Simulation summary

## amorphous Ga2O3, Ga atom (neighbours O at 1.81, 1.84, 1.86 and 1.95 Å; H at 1.94 Å; nearest metal Ga at 3.18 Å; 1.94 Å from the defect) at interstitial H (charge 0; as H on metal; nearest metals Ga at 1.8 Å, Ga at 1.9 Å, Ga at 2.4 Å, Ga at 2.9 Å and Ga at 3.0 Å)
LAK on r²SCAN geometries results
remark: a learned potential made the glass; the structure isn't a minimum in HSE06; the isotropic part lacks core polarization; this form is never the stable one in HSE06
isotropic hyperfine parameter for ⁶⁹Ga: -53.3 MHz
⁶⁹Ga principal HFCC (smallest in magnitude): -43.5 MHz
intermediate-magnitude principal component of the gallium-69 hyperfine interaction: -56.6 MHz
largest-magnitude principal value of the ⁶⁹Ga hyperfine tensor: -59.7 MHz

## InGaZnO4 quenched into the amorphous state at 3 K ps⁻¹, Ga atom (neighbours O at 1.89, 1.90, 1.96 and 2.30 Å; nearest metal Zn at 2.78 Å; 1.51 Å from the defect) with the most spin in its sphere at an O vacancy (charge +1; the missing O was bonded to 1 Ga and 2 Zn; nearest metals Ga at 1.5 Å, Zn at 2.0 Å, Zn at 2.0 Å, Ga at 2.9 Å and Ga at 3.0 Å)
r2SCAN results
remark: not checked against measurements; a learned potential made the glass; this method's Ga and In couplings were 30 to 70% too small in two measured radicals; the isotropic part lacks core polarization; this form is never the stable one in HSE06
isotropic hyperfine parameter for ⁶⁹Ga: 1911 MHz
⁶⁹Ga principal HFCC (smallest in magnitude): 1848 MHz
intermediate-magnitude principal component of the gallium-69 hyperfine interaction: 1852 MHz
largest-magnitude principal value of the ⁶⁹Ga hyperfine tensor: 2035 MHz

## a-GaZnO (Ga:Zn = 5:1), Ga atom (neighbours O at 1.90, 1.91 and 1.94 Å; H at 1.88 Å; nearest metal Zn at 2.77 Å; 1.88 Å from the defect) with the most spin in its sphere at an O vacancy holding one H (charge 0; as H on metal; the missing O was bonded to 3 Ga; nearest metals Ga at 1.8 Å, Ga at 1.9 Å, Ga at 2.8 Å, Ga at 2.9 Å and Zn at 3.4 Å)
LAK on r²SCAN geometries results
remark: not checked against measurements; a learned potential made the glass; the structure isn't a minimum in HSE06; the isotropic part lacks core polarization; this form is never the stable one in HSE06
isotropic hyperfine parameter for ⁶⁹Ga: 1916 MHz
⁶⁹Ga principal HFCC (smallest in magnitude): 1856 MHz
intermediate-magnitude principal component of the gallium-69 hyperfine interaction: 1863 MHz
largest-magnitude principal value of the ⁶⁹Ga hyperfine tensor: 2030 MHz

## a-In–Ga–Zn–O with cation ratio In:Ga:Zn = 1:4:1, Ga atom (neighbours O at 1.90, 1.93, 1.93, 1.98 and 2.02 Å; nearest metal Ga at 2.97 Å; 3.43 Å from the defect) at interstitial H (charge 0; as H on metal; nearest metals Zn at 2.0 Å, Ga at 2.1 Å, Ga at 2.6 Å, Ga at 2.9 Å and Ga at 3.2 Å)
HSE06 on r²SCAN geometries results
remark: a learned potential made the glass; this method's Ga and In couplings were 30 to 70% too small in two measured radicals; the isotropic part lacks core polarization; this form is never the stable one in HSE06
isotropic hyperfine parameter for ⁶⁹Ga: -13.8 MHz
⁶⁹Ga principal HFCC (smallest in magnitude): -13.1 MHz
intermediate-magnitude principal component of the gallium-69 hyperfine interaction: -13.9 MHz
largest-magnitude principal value of the ⁶⁹Ga hyperfine tensor: -14.3 MHz

## a-In–Ga–Zn–O with cation ratio In:Ga:Zn = 2:3:1, Ga atom (neighbours O at 1.84, 1.85, 1.89 and 1.92 Å; nearest metal Zn at 3.03 Å; 4.39 Å from the defect) at an O vacancy (charge +1; the missing O was bonded to 1 In and 2 Ga; nearest metals Ga at 1.8 Å, Ga at 2.0 Å, In at 2.3 Å, Ga at 3.4 Å and Zn at 3.6 Å)
r2SCAN results
remark: not checked against measurements; a learned potential made the glass; this method's Ga and In couplings were 30 to 70% too small in two measured radicals; the isotropic part lacks core polarization; this form is never the stable one in HSE06
isotropic hyperfine parameter for ⁶⁹Ga: 85.4 MHz
⁶⁹Ga principal HFCC (smallest in magnitude): 82.8 MHz
intermediate-magnitude principal component of the gallium-69 hyperfine interaction: 83.1 MHz
largest-magnitude principal value of the ⁶⁹Ga hyperfine tensor: 90.3 MHz

## a-GaZnO (Ga:Zn = 2:1), Ga atom (neighbours O at 1.86, 1.89 and 1.91 Å; nearest metal Zn at 2.80 Å; 2.72 Å from the defect) with the most spin in its sphere at an O vacancy holding one H (charge 0; as H on metal; the missing O was bonded to 2 Ga and 1 Zn; nearest metals Zn at 1.9 Å, Ga at 2.0 Å, Ga at 2.5 Å, Ga at 2.7 Å and Ga at 3.2 Å)
HSE06 on r²SCAN geometries results
remark: not checked against measurements; a learned potential made the glass; this method's Ga and In couplings were 30 to 70% too small in two measured radicals; the isotropic part lacks core polarization; this form is never the stable one in HSE06
isotropic hyperfine parameter for ⁶⁹Ga: 3317 MHz
⁶⁹Ga principal HFCC (smallest in magnitude): 3243 MHz
intermediate-magnitude principal component of the gallium-69 hyperfine interaction: 3244 MHz
largest-magnitude principal value of the ⁶⁹Ga hyperfine tensor: 3466 MHz

## a-InGaO (In:Ga = 1:5), Ga atom (neighbours O at 1.88, 1.89, 1.89, 1.93 and 2.06 Å; nearest metal Ga at 2.97 Å; 4.84 Å from the defect) at an O vacancy (charge +1; the missing O was bonded to 3 Ga; nearest metals Ga at 1.8 Å, Ga at 2.2 Å, Ga at 2.4 Å, Ga at 3.4 Å and Ga at 3.5 Å)
LAK on r²SCAN geometries results
remark: not checked against measurements; a learned potential made the glass; the isotropic part lacks core polarization; this form is never the stable one in HSE06
isotropic hyperfine parameter for ⁶⁹Ga: 16.4 MHz
⁶⁹Ga principal HFCC (smallest in magnitude): 14.6 MHz
intermediate-magnitude principal component of the gallium-69 hyperfine interaction: 15.2 MHz
largest-magnitude principal value of the ⁶⁹Ga hyperfine tensor: 19.5 MHz

## amorphous Ga-Zn oxide (Ga:Zn = 1:1), Ga atom (neighbours O at 1.82, 1.83, 1.92 and 1.92 Å; nearest metal Zn at 2.84 Å; 7.72 Å from the defect) at an O vacancy holding one H (charge 0; as H on metal; the missing O was bonded to 2 Ga and 2 Zn; nearest metals Zn at 1.9 Å, Zn at 2.0 Å, Ga at 2.4 Å, Ga at 2.4 Å and Zn at 3.1 Å)
r2SCAN results
remark: not checked against measurements; a learned potential made the glass; this method's Ga and In couplings were 30 to 70% too small in two measured radicals; the isotropic part lacks core polarization; this form is never the stable one in HSE06
isotropic hyperfine parameter for ⁶⁹Ga: 58.9 MHz
⁶⁹Ga principal HFCC (smallest in magnitude): 57.5 MHz
intermediate-magnitude principal component of the gallium-69 hyperfine interaction: 57.7 MHz
largest-magnitude principal value of the ⁶⁹Ga hyperfine tensor: 61.5 MHz

## amorphous In-Ga-Zn oxide (In:Ga:Zn = 1:3:6), Ga atom (neighbours O at 1.85, 1.86 and 1.86 Å; nearest metal Zn at 2.72 Å; 1.78 Å from the defect) with the most spin in its sphere at an O vacancy (charge +1; the missing O was bonded to 1 Ga and 2 Zn; nearest metals Zn at 1.6 Å, Ga at 1.8 Å, Zn at 2.4 Å, Zn at 2.6 Å and Ga at 2.8 Å)
HSE06 on r²SCAN geometries results
remark: not checked against measurements; a learned potential made the glass; this method's Ga and In couplings were 30 to 70% too small in two measured radicals; the isotropic part lacks core polarization; this form is never the stable one in HSE06
isotropic hyperfine parameter for ⁶⁹Ga: 1759 MHz
⁶⁹Ga principal HFCC (smallest in magnitude): 1683 MHz
intermediate-magnitude principal component of the gallium-69 hyperfine interaction: 1684 MHz
largest-magnitude principal value of the ⁶⁹Ga hyperfine tensor: 1909 MHz

## a-In–Ga–Zn–O with cation ratio In:Ga:Zn = 1:3:2, Ga atom (neighbours O at 1.83, 1.83 and 1.88 Å; H at 1.56 Å; nearest metal Zn at 2.88 Å; 1.56 Å from the defect) at an O vacancy holding one H (charge 0; as H on metal; the missing O was bonded to 2 Ga and 1 Zn; nearest metals Ga at 1.7 Å, Zn at 1.9 Å, Ga at 1.9 Å, Ga at 2.9 Å and Zn at 3.5 Å)
LAK on r²SCAN geometries results
remark: not checked against measurements; a learned potential made the glass; the isotropic part lacks core polarization; this form is never the stable one in HSE06
isotropic hyperfine parameter for ⁶⁹Ga: 493 MHz
⁶⁹Ga principal HFCC (smallest in magnitude): 474 MHz
intermediate-magnitude principal component of the gallium-69 hyperfine interaction: 475 MHz
largest-magnitude principal value of the ⁶⁹Ga hyperfine tensor: 531 MHz

## a-In–Ga–Zn–O with cation ratio In:Ga:Zn = 1:2:1, Ga atom (neighbours O at 1.88, 1.89 and 1.91 Å; nearest metal Zn at 2.82 Å; 1.59 Å from the defect) with the most spin in its sphere at an O vacancy (charge +1; the missing O was bonded to 1 In and 2 Ga; nearest metals Ga at 1.6 Å, Ga at 2.8 Å, In at 2.8 Å, In at 2.9 Å and Zn at 3.2 Å)
r2SCAN results
remark: not checked against measurements; a learned potential made the glass; this method's Ga and In couplings were 30 to 70% too small in two measured radicals; the isotropic part lacks core polarization; this form is never the stable one in HSE06
isotropic hyperfine parameter for ⁶⁹Ga: 3179 MHz
⁶⁹Ga principal HFCC (smallest in magnitude): 3101 MHz
intermediate-magnitude principal component of the gallium-69 hyperfine interaction: 3103 MHz
largest-magnitude principal value of the ⁶⁹Ga hyperfine tensor: 3334 MHz

## amorphous In-Ga oxide (In:Ga = 1:2), Ga atom (neighbours O at 1.81, 1.81 and 1.83 Å; nearest metal Ga at 2.76 Å; 2.3 Å from the defect) at an O vacancy (charge +1; the missing O was bonded to 4 Ga; nearest metals Ga at 1.9 Å, Ga at 2.3 Å, Ga at 2.3 Å, Ga at 2.4 Å and Ga at 3.2 Å)
HSE06 on r²SCAN geometries results
remark: not checked against measurements; a learned potential made the glass; this method's Ga and In couplings were 30 to 70% too small in two measured radicals; the isotropic part lacks core polarization; this form is never the stable one in HSE06
isotropic hyperfine parameter for ⁶⁹Ga: 113 MHz
⁶⁹Ga principal HFCC (smallest in magnitude): 76.0 MHz
intermediate-magnitude principal component of the gallium-69 hyperfine interaction: 79.0 MHz
largest-magnitude principal value of the ⁶⁹Ga hyperfine tensor: 185 MHz

## a-In–Ga–Zn–O with cation ratio In:Ga:Zn = 4:1:1, Ga atom (neighbours O at 1.83, 1.84, 1.84 and 1.89 Å; nearest metal Zn at 2.98 Å; 2.34 Å from the defect) at interstitial H (charge 0; as H on metal; nearest metals Zn at 1.8 Å, Zn at 2.3 Å, Zn at 2.3 Å, Ga at 2.3 Å and Ga at 2.5 Å)
r2SCAN results
remark: a learned potential made the glass; the structure isn't a minimum in HSE06; this method's Ga and In couplings were 30 to 70% too small in two measured radicals; the isotropic part lacks core polarization; this form is never the stable one in HSE06
isotropic hyperfine parameter for ⁶⁹Ga: -47.6 MHz
⁶⁹Ga principal HFCC (smallest in magnitude): -45.7 MHz
intermediate-magnitude principal component of the gallium-69 hyperfine interaction: -47.9 MHz
largest-magnitude principal value of the ⁶⁹Ga hyperfine tensor: -49.3 MHz

## a-GaZnO (Ga:Zn = 1:5), Ga atom (neighbours O at 1.81, 1.83, 1.88 and 1.92 Å; nearest metal Zn at 3.16 Å; 4.95 Å from the defect) at an O vacancy (charge +1; the missing O was bonded to 1 Ga and 3 Zn; nearest metals Zn at 1.4 Å, Zn at 2.1 Å, Zn at 2.2 Å, Ga at 2.3 Å and Zn at 3.4 Å)
LAK on r²SCAN geometries results
remark: not checked against measurements; a learned potential made the glass; the isotropic part lacks core polarization; this form is never the stable one in HSE06
isotropic hyperfine parameter for ⁶⁹Ga: 42.9 MHz
⁶⁹Ga principal HFCC (smallest in magnitude): 40.3 MHz
intermediate-magnitude principal component of the gallium-69 hyperfine interaction: 40.4 MHz
largest-magnitude principal value of the ⁶⁹Ga hyperfine tensor: 47.9 MHz